4H-SiC, F incorporated on the C sublattice complexed with a Si vacancy defect (FC–VSi), 4H polytype, charge +1, spin 1, on the hexagonal site of Si and the quasi-cubic site of C, about Cs symmetry, nucleus: Si with 4 C at 1.82 to 1.90 Å, 1.82 Å from the atom with the most spin | DD-PBE0 on HSE06 geometries (remark: the isotropic part lacks core polarization) | isotropic part of the ²⁹Si hyperfine tensor 10.7 MHz | axial component b of the ²⁹Si hyperfine tensor (A∥ = a + 2b) -0.63 MHz
gas-phase reaction vtms → Si(CH2)(CH3)2 + C2H4, vtms: vinyltrimethylsilane, SiC5H12 | r2SCAN+rVV10//PBE0-D3(BJ) (remark: the same calculation in ωB97M-V missed its lab check on main-group barriers) | transition-state enthalpy relative to reactants at 298 K, one step 333.5 kJ mol⁻¹
gas-phase dissociation AuMe(CO)⁻ → Au(CO) + CH3⁻ | ωB97M-V//ωB97X-D3(BJ) (remark: not checked against measurements) | dissociation energy at 0 K 3.57 eV
a free-standing (100) film of 3 cation layers cut from anatase (I41/amd) TiO2, bare | r2SCAN+rVV10 (remark: not checked against measurements; it may have no barrier to the lower form; only metastable) | mean surface M–(μ_2-O) bond distance 1.83 Å | average q_Bader of surface O bound to 2 cations -1.04 e | mean surface M–(μ_3-O) bond distance 2.01 Å | average q_Bader of surface O bound to 3 cations -1.25 e
amorphous phase of In-Ga-Zn-O with 1:3:6 cation stoichiometry, O atom (bonded to 1 In and 3 Zn; 3.29 Å from the defect) at an O vacancy holding two H (charge +2; as one H on metal and a hydroxyl; the missing O was bonded to 1 In, 1 Ga and 1 Zn; nearest metals Ga at 2.1 Å, Zn at 2.5 Å, In at 2.7 Å, Zn at 3.3 Å and Ga at 3.5 Å) | DFT (r2SCAN) (remark: such values missed their lab check; a learned potential made the glass) | ¹⁷O QCC (C_Q) 2.42 MHz | electric-field-gradient (EFG) asymmetry η 0.64
gaseous Cu(hfac)⁻, doublet, anion of: (hexafluoroacetylacetonato)copper | ωB97X-D3(BJ) | zero-point vibrational energy 1.755 eV
the gas-phase reaction RhCl(cod) + H2 → RhH(cod) + HCl, cod: 1,5-cyclooctadiene | PBE0-D3(BJ) (remark: not checked against measurements) | ΔH_298K for the reaction 126.4 kJ mol⁻¹ | entropy of reaction at 298 K and 1 bar 26 J/(mol K)
Si0.5Ge0.5(100)-(2×1), with one H on each dimer atom, band of the Ge-H stretch of GeH bonded to Ge and two Si (one mode per cell) at the reacting site before the step Si-H* + HfCl4 → Si-HfCl3* + HCl, 1.2 nm² cell | DFT (PBEsol) (remark: one random arrangement of the alloy) | harmonic frequency 2008 cm-1
F₂ on bare CoSi₂(111) terminated by a Si-Co-Si trilayer, coverage 0.91 per nm², reacted: split into 2 × F (on Si), 1 F-F bond opened | r2SCAN+rVV10 | net Bader charge on the adsorbate's original atoms -1.75 e | change in work function on adsorption (ΔΦ) 0.13 eV
formation of SiCl₂* and iPr-AMD* from SiCl₂N(C(CH₃)(NCH(CH₃)₂))(CH(CH₃)₂)* on δ-Ni₂Si(100) terminated by nickel (unit cell edges b < a < c), iPr-amd: N,N'-diisopropylacetamidinate | RPBE//rev-vdW-DF2 | activation energy (E_a) relative to the adsorbed reactant state 0.54 eV
aqueous conversion of [Mn(H3SiO4)(H2O)5]⁺ (octahedral, sextet, ligand bound by 1 O, protonated at O ×3) to [Mn(H3SiO4)(H2O)6]⁺ (pentagonal bipyramidal, sextet, ligand bound by 1 O, protonated at O ×3), balanced by liquid water; ligand, in any protonation state: silicate | r2SCAN-D4/SMD//B3LYP-D4 with no outer waters (remark: not checked against measurements) | standard free energy change ΔG° at 25 °C 24.6 kJ mol⁻¹
S interstitial at the asymmetric 70° (10 -6 -4 1)/(8 -6 -2 -9) grain boundary in hcp Ru, number 55 of 76 candidate sites, most stable first, ranked by a machine-learned force field, solute areal density 0.99 nm⁻² | r2SCAN + Landauer transport (remark: this method missed its lab check on pure metals' clean boundaries) | segregation-induced change in GB specific resistance 0.125 fΩ m² | RA 0.884 fΩ m² | mean reflection coefficient for electrons arriving from the (10 -6 -4 1) grain 55.6 % | mean reflection coefficient for electrons arriving from the (8 -6 -2 -9) grain 60.9 % | area-normalized Landauer conductance 0.6587 ×10¹⁵ S/m²
amorphous Si₄O₅N₂ network, one Kr atom, TS at one cell's bottleneck, 8 Si/4 N/4 O ring, center 1.77 Å from nearest undisplaced glass atom, min. contact Kr–O 2.53 Å | r2SCAN+rVV10 (remark: a learned potential made the glass) | largest harmonic wavenumber of the guest species with the host immobilized 220 cm-1 | harmonic wavenumber ν̃ of the 2nd highest guest mode in a rigid glass matrix 170 cm-1
amorphous phase of In-Ga-Zn-O with 10:1:1 cation stoichiometry, 60 In atoms, quenched structure 1, no defects | r2SCAN with semicore states (remark: such values missed their lab check, which had only other elements; a learned potential made the glass) | absolute indium-115 quadrupolar coupling C_Q averaged over all indium atoms 208 MHz | average absolute nuclear quadrupole coupling constant (C_Q) of ¹¹⁵In for the 30 sites with 5-fold oxygen coordination 221 MHz | average absolute nuclear quadrupole coupling constant (C_Q) of ¹¹⁵In for the 29 sites with 6-fold oxygen coordination 188 MHz
tetragonal (P42/nmc) Hf0.5Zr0.5O2, clamped to the polar phase's (011) plane at -1% biaxial strain, in its own lowest orientation, one quasi-random Hf16Zr16O64 cell | r2SCAN+rVV10 | volume/cation 33.16 Å^3 | half the trace of the in-plane stress tensor (tensile positive) -1.5 GPa
reaction Co(tmeda)Cl* → Co(tmeda)* + Cl* on Co/Si-terminated CoSi(100), tmeda: tetramethylethylenediamine | optB88-vdW//rev-vdW-DF2 (remark: this method puts whole depositions too far uphill) | Δ_rE for separately adsorbed species 0.53 eV